MoW$_5$ (space group No. 65), at a pressure of 3 GPa by DFT (PBEsol) => D(E) averaged from about 0.2 eV below to about 0.2 eV above E$_F$ 0.494 states/eV per atom
AlBN$_2$ (space group No. 156), biaxial ε$_∥$ = -1.2%, (0001) plane by SevenNet-l3i5 (machine-learned potential) => volume 8.2 Å³ per atom
Hg$_6$S$_5$Te (space group No. 156) by Stillinger-Weber (force field) (remark: without LO-TO splitting) => highest phonon wavenumber at q = 0 (without LO–TO splitting) 345 cm-1
HgPNI2 (space group Amm2) by rev-vdW-DF2 => volume 31.9 Å³ per atom
AuAgPb3 (space group C2), -1.5% uniaxial strain along [001] by DFT (r2SCAN) => longest Pb bond length in the first coordination shell 3.763 Å, mean ε$_{trans}$ 0.894 %
half-Heusler TiFeTe by MACE-MPA-0 (machine-learned potential) => K$_0$ 186 GPa
WMo2GeSi5 (space group Cm) by DFT (PBEsol) => formation energy -0.47 eV/atom
WMoRu$_6$ (space group No. 187) by WC => D(E) averaged from about 0.2 eV below to about 0.2 eV above E$_F$ 1.044 states/eV per atom
ZrHf3Si4 (space group Pc) by MACE-MPA-0 (machine-learned potential) => volume 17.2 Å³ per atom
PbSnO$_2$Se (space group No. 107), at a pressure of 9 GPa by DFT (PBEsol) => volume 15.8 Å³ per atom
Cd$_2$Zn$_3$S$_3$Se$_2$ (space group No. 160) by DFT (PBEsol) => reciprocal of the direction-averaged inverse hole effective mass 0.324 m_e
NaSnS$_2$ (space group No. 227) by SevenNet-l3i5 (machine-learned potential) => highest Γ-point phonon frequency of the simulation cell 238.2 cm-1, total-energy difference E − E(ordered R$\bar{3}$m) 9.270 meV/atom
ZrTiCu$_2$ (space group No. 8), uniaxial strain ε = +0.5% along [001] by DFT (PBEsol) => volume 15.2 Å³ per atom
Mn$_2$TlP$_3$ (space group No. 187), at a pressure of 9 GPa by DFT (r2SCAN) => D(E) averaged from about 0.2 eV below to about 0.2 eV above E$_F$ 0.486 states/eV per atom, spin polarization P close to the Fermi level -15.50 %, largest single-site spin moment (m$_{max}$) 2.040 μ_B
Al$_3$P$_2$As (space group No. 156) by PBE0@PBE => calculated direct gap E$_g$,dir 3.983 eV
Sc$_2$GaAlO$_6$ (space group No. 146), biaxial ε$_∥$ = -1.5%, (0001) plane by DFT (PBEsol) (remark: doubtful) => electron band mass 2.27 m_e